Simulation summary

According to r²SCAN+rVV10, Ba3Cu2Cd2Sb4 in P-3m1 has a mean Bader charge (Ba) of 1.31 e, a mean Bader charge (Cu) of -0.20 e, a mean Bader charge (Cd) of 0.33 e and a mean Bader charge (Sb) of -1.05 e.

At the r²SCAN+rVV10 shifted to the HSE06 gap level, monoclinic Rb2ScNpSe4 in #10 shows a calculated onset above band gap of 0.02 eV, an onset of direct absorption at 10 per μm of 2.17 eV, a direct absorption at 589 nm of 3.0 per μm and an efficiency of an ideal solar cell 0.5 μm thick by direct absorption of 27.0 %.

At the r²SCAN+U+rVV10 level, monoclinic VCl2·2H2O in #12 shows a volume of 12.2 Å³ per atom.

According to r²SCAN+U+rVV10, BiCrBr6 in C2 has a volume of 31.2 Å³ per atom.

According to DFT (r2SCAN), tetragonal K2CaCeF8 in #119 has a nearest neighbours (Ce–F) of 2.29 Å, a nearest neighbours (Ca–F) of 2.42 Å and a nearest neighbours (K–F) of 2.60 Å.

At the DFT (r2SCAN) level, tetragonal Zr3Mn2In in #123 shows a field gradient Vzz (Mn) of -1.51 ×10²¹ V/m², a field gradient's asymmetry (Mn) of 0.00, a quadrupole coupling size (Mn) of 12.0 MHz, a highest NQR line (Mn) of 3.60 MHz, a field gradient Vzz (In) of -11.2 ×10²¹ V/m² and a field gradient's asymmetry (In) of 0.00.

According to DFT (r2SCAN), tetragonal La2AgAl3Ge4 in #115 has a unscreened plasma energy of free electrons of 5.04 eV, a least unscreened plasma energy over polarisations of 1.82 eV, a lowest plasmon of 13.93 eV, a plasmonic quality −ε1/ε2 at 633 nm of 0.08, a sunlight absorbed by an opaque piece of 36 % and a daylight through a 10 nm film of 17 %.

At the DFT (r2SCAN) level, rhombohedral Sr3LaMg8 in #160 shows a reflectance (450 nm) of 48 %, a reflectance (550 nm) of 71 %, a reflectance (633 nm) of 76 % and a reflectance (650 nm) of 75 %.

According to DFT (r2SCAN), trigonal BaScPd2Ga2 in #164 has a colour CIELAB (L*) of 75, a colour CIELAB (a*) of 7, a colour CIELAB (b*) of 1 and a colour CIELAB (C*) of 7.

According to DFT (r2SCAN), monoclinic Sc6TeSe2S3 in #12 has an elastic constant (C46) of -13.8 GPa.

According to r²SCAN+rVV10, trigonal SnSbAs in #156 has an electrons per atom (filled shells, Sn 5s) of 1.6, a band centre from the Fermi level (filled shells, Sn 5s) of -6.99 eV, an electrons per atom (filled shells, Sn 5p) of 2.3, an electrons per atom (filled shells, Sb 5s) of 1.7, a band centre from the Fermi level (filled shells, Sb 5s) of -9.12 eV and an electrons per atom (filled shells, Sb 5p) of 3.1.

At the DFT (r2SCAN) level, monoclinic NiInSn3 in #12 shows a shear modulus of 32.5 GPa, a Young's modulus of 84.0 GPa, a Poisson ratio of 0.29, a density of 7.70 g/cm³, a hydrostatic bulk modulus of 68.1 GPa and a universal anisotropy index of 0.32.

According to DFT (r2SCAN), PtRh2S4 in Fd-3m has a mean Bader basin volume (Pt) of 21.8 Å³, a mean Bader basin volume (Rh) of 13.8 Å³ and a mean Bader basin volume (S) of 17.7 Å³.

At the DFT (r2SCAN) level, trigonal RuRh7Pt4 in #164 shows a nearest neighbours (Rh–Rh) of 2.64 Å, a nearest neighbours (Ru–Rh) of 2.64 Å and a nearest neighbours (Pt–Pt) of 2.72 Å.

According to DFT (r2SCAN), tetragonal CeNi2B2C in #139 has a formation energy of -0.51 eV per atom.

At the DFT (r2SCAN) level, Sn-119 Mossbauer data on orthorhombic Ni5Pt6Sn in #71 shows an isomer shift against CaSnO3 or SnO2 (Sn) of 1.23 mm/s, a quadrupole splitting (Sn) of -0.32 mm/s, a field gradient Vzz (Sn) of 3.52 ×10²¹ V/m² and a field gradient's asymmetry (Sn) of 0.80.